DFT results

r²SCANh run on Ga2Al2BAs5 [R3m] finished: calculated largest gap near EF = 0.891 eV, calculated E_LUMO − E_HOMO = 0.891 eV
HSE06 hybrid DFT run on Co2GeNSr(100) [Cmcm], 5.8 Å thick finished: WF = 3.7 eV
BEEF-vdW run on La4BiAs2 [P21/m], neutral As interstitial, 28-atom cell finished: mean density of states in a window of roughly ±0.4 eV centred on EF = 0.804 states/eV per atom
r2SCAN meta-GGA run on GeSb2Te4 [Pbam], 2D sheet, 2-layer-thick film finished: calculated bandgap energy = 0.4 eV
PBEsol+DMFT run on Fe-Rh-Co compound FeRhCo2 [I-4m2] finished: largest screened d-shell local moment in the paramagnetic phase = 2.149 μ_B, maximum equal-time d-shell moment = 2.578 μ_B
MGGAC run on Ti6Ge2Pt [P-62m] finished: mean density of states in a window of roughly ±0.4 eV centred on EF = 0.903 states/eV per atom
DFT (PBEsol) run on cinnabar CdTe [P3121], Ru substituting for Cd, 1 in 12 (remark: doubtful: the moment doesn't fit the electron count, so bands are partly filled on this k-mesh) finished: net spin magnetic moment per cell = 1.888 μ_B, max. atomic spin moment ms = 1.161 μ_B
r2SCAN meta-GGA run on Mg3Pb5S7Se [Cm], Te substituting for S (site 7 of 7), 1 in 21 finished: substitution energy E_sub = 1.0 eV